According to DFT (r2SCAN), Br at the Se position in a sheet of ZnSnSSe (25% Br-doped) has a height between the outermost atoms of 5.186 Å, a mean distance from the doped site to its 3 nearest neighbours of 2.998 Å and a change in area per atom of -0.106 %. At the DFT (PBEsol) level, Ru at the Ge position in rutile GeO₂ (on 1 of 8 sublattice sites) shows a net spin moment of the cell of 2 μB.